At the r²SCAN level, a (100)-oriented surface of TiRuAgAl (I-4m2) (5.6 Å thick film) shows a mean nearest-neighbour (NN) spacing of 2.599 Å, a distance between the top and bottom atomic planes of the slab of 4.063 Å and a closest atom–atom distance of 2.516 Å. According to r²SCAN, a (010)-oriented surface of Pd3Te2 (Ibam) (10.9 Å thick film) has a mean nearest-neighbour (NN) spacing of 2.652 Å, a distance between the top and bottom atomic planes of the slab of 8.760 Å and a closest atom–atom distance of 2.582 Å.